* gaseous WCl5(OtBu)⁺, doublet, cation of: (tert-butoxo)pentachlorotungsten: ωB97X-D3(BJ) (remark: the ion is at best metastable) θ_max(Cl–W–O) 159 degrees